orthorhombic ordered Sr₂Sb₀.₂₅As₀.₇₅ [#38] by HSE06 (remark: doubtful: it includes the strain energy of another functional's geometry) -> energy of mixing from Sr2Sb and Sr2As in the I4/mmm structure 8.710 meV/atom